Formula  System  Method  Remark  Result
gallium nitride GaN  In-F pair (In_Ga–F_N), in its lowest form at each charge  hybrid DFT (HSE06)  not checked against measurements  P_min (q = 0), lowest principal value of the elastic dipole tensor P_ij (P > 0 for expansion) 7.2 eV; middle principal value of the elastic dipole tensor P_ij at q = 0 (positive = expands the crystal) 15.9 eV; maximum eigenvalue of the elastic dipole tensor P_ij for q = 0 (positive = expansive) 18.4 eV
amorphous indium-gallium oxide (1:5 In:Ga)  Ga atom (bonded to 4 O; 3.55 Å from the defect) at an O vacancy holding one H (charge -1; as H on metal; the missing O was bonded to 3 Ga; nearest metals Ga at 1.8 Å, Ga at 1.8 Å, Ga at 2.6 Å, Ga at 3.4 Å and Ga at 3.5 Å)  LAK on r2SCAN geometries  such values missed their lab check; a learned potential made the glass; metals trap two of the electrons, and in HSE06 such forms are almost never as stable as charge +1; includes a lasting rearrangement of the glass  ⁷¹Ga NMR quadrupolar coupling parameter C_Q 17.6 MHz
Sb substituting for Si at the coincidence interface of Si-terminated NiSi2(111) with Ti-terminated TiN(111)  substituting for Si 1.0 Å from the interface plane, one solute atom per 0.88 nm², matched at 7:12 surface cells, rotated by 10.9°, TiN strained by -2.8% and -2.8%  DFT (r2SCAN)  not checked against measurements; an idealized interface, with no sites tried inside the TiN  E_seg relative to a substitutional site in bulk NiSi₂ (negative if bound) -0.79 eV
adsorbed atomic O on Si-terminated tetragonal-phase WSi₂(112) precovered with 16.9 × 10¹⁴ Si atoms/cm²  1.24 nm² cell  rev-vdW-DF2  the surface itself rearranges; the layer rearranges into a lower form than its reference; the layer has a lower arrangement that the search missed  q_Bader(ads) -1.62 e; adsorption-induced work function shift Δφ 0.09 eV; harmonic ν_max of the adsorbate 633 cm^-1
elementary step O₂* → 2O* on Rh(211) with a Cl precoverage of 5.6 × 10¹⁴ atoms/cm²  1.07 nm² cell  harmonic transition-state theory on r2SCAN+rVV10//rev-vdW-DF2  the same calculation in rev-vdW-DF2 missed its lab check on clean surfaces' barriers; any barrier to entering the layer is left out; the saddle is mainly another motion than the bond's breaking; the slab's lower magnetic state isn't used  base-10 logarithm of the reaction probability per incident gas molecule at 300 °C, if not blocked by the layer 0.0
α-cristobalite SiO₂(101) with single silanols (one OH per surface Si) at 4.9 per nm²  reaction O-Ni(C5H5)* + H2S → O-Ni(SH)* + CpH (co-reactant's ligand exchange; following O-H* + NiCp2 → O-Ni(C5H5)* + CpH; the grafted Ni is bonded to one O of the surface), 1.63 nm² cell  r2SCAN+rVV10  -  ZPE contribution to the surface reaction barrier E_a, referenced to the adsorbed reactant -0.04 eV; ΔE_ZPE of the TS with respect to the separated reactants 0.06 eV; ΔZPE_ads before reaction 0.09 eV; ΔZPE of reaction (separated reactants → separated products) 0.08 eV
an extra Y atom in amorphous SiO2 with one OH group to six Si  charge +3, Fermi level at mid-gap, mean over cells' lowest sites  PBEsol on r2SCAN geometries  not checked against measurements; the glass is a bond-switching model  solution energy relative to bulk Y -0.40 eV; formation energy with μ_Y set to the energy of an isolated Y atom -5.01 eV
amorphous SiOCN with 11% H (modelled as Si40O40N18C10H14)  reaction Si-O + HBr → Si-Br + H-O of one molecule with one Si-O bond, lowest found in a search over such bonds  PBE0-D3(BJ) on r2SCAN+rVV10 geometries  the same calculation in r2SCAN+rVV10 missed its lab check on reaction energies; the glass is a bond-switching model  product-state energy with the free molecule plus empty glass as the zero of energy (negative = more stable) -0.59 eV
adsorbed NbCl₅ on the Si-terminated (101̄2) surface of NbSi₂ at a preadsorbed Si coverage of 13.7 atoms nm⁻²  1.53 nm² cell  optB88-vdW//rev-vdW-DF2  the same calculation in rev-vdW-DF2 missed its lab check on clean surfaces; a ligand has nearly left the adsorbed molecule; it may split as it lands; the layer has a lower arrangement that the search missed; the clean surface was searched harder than the layer  ΔE_ads relative to the clean surface (positive = weaker adsorption) 0.78 eV
4H-SiC  Mg-Mg pair (Mg_Si–Mg_Si), on the hexagonal site of Si and the quasi-cubic site of Si, net spin 3 μB at charge -1 and 2 μB at charge -2, in a metastable form at charge -2  DFT (r2SCAN)  the spin is unsure; the pair isn't bound at some charges; this method missed its lab check  ε(-2/-1) − E_v 0.81 eV; E_c − ε(-2/-1) 1.80 eV
intermediate in the aqueous cleavage of the Ge-Ge bond of GeH2(GeH3)-GeH3 (a cluster model of germanium) by OH⁻  4 further explicit waters, etchant at 1 mol/L, direct path with no adduct; at this point: with the bond broken and a new group on the center  ωB97M-V/SMD//B3LYP-D4  -  intrinsic atomic orbital partial charge on the central germanium atom 0.68 e; IAO charge on the leaving Ge -0.38 e; Wiberg bond index of the newly formed Ge–O bond 0.71
W-site Ni at the commensurate tetragonal WSi₂(110)/TiN(111) heterointerface, Ti-terminated on the TiN side  one solute atom per 0.71 nm², matched at 4:9 surface cells, rotated by 0.2°, TiN strained by 1.2% and 0.4%  DFT (r2SCAN)  not checked against measurements; an idealized interface, with no sites tried inside the TiN; the conductor would break within itself first  free-surface segregation energy (substitutional, bulk WSi₂ reference, solute on the WSi₂ fracture face, negative = binding) -3.06 eV